La substituting for Sr in SrPt2Si (space group P3212) (1 in 9) was studied in DFT-HSE06, where its density of states within about 0.4 eV of the Fermi level equals 0.316 states/eV per atom.
Sb replacing Si in Ta2TiSi2 (space group P4/mbm, tetragonal) (on 1 of 12 sublattice sites) was studied in HSE12, where its density of states within about 0.4 eV of the Fermi level equals 0.283 states/eV per atom.
A neutral H interstitial in BiFeO4 (space group Cmmm, orthorhombic) (24 atoms per supercell) was studied in DFT-HSE06, where its density of states within about 0.4 eV of the Fermi level equals 0.070 states/eV per atom, its spin polarisation near the Fermi level equals -63.50 %, its net spin moment of the cell equals 19.29 μB and its largest spin moment on one atom equals 4.173 μB.
Within mBEEF, Mg6Ir (space group Cmcm) is found to have a density of states within about 0.4 eV of the Fermi level of 0.441 states/eV per atom.
GaGe2Sb (space group I-42d, tetragonal) was studied in HSEsol, where its density of states within about 0.4 eV of the Fermi level equals 0.024 states/eV per atom.
Neutral Ag on the Pd site in Ag4Pd2Ca (space group I4/mmm, tetragonal) (28 atoms per supercell) was studied in r2SCAN+SOC, where its density of states within about 0.4 eV of the Fermi level equals 0.302 states/eV per atom.
RhTi5Sb2 (space group I4/mcm, tetragonal) was studied in DFT-HSE06, where its density of states within about 0.4 eV of the Fermi level equals 0.823 states/eV per atom.
Hf replacing Ta in MoW6Ta (space group P4/mmm, tetragonal) (on 1 of 4 sublattice sites) was studied in r2SCAN+SOC, where its density of states within about 0.4 eV of the Fermi level equals 0.369 states/eV per atom.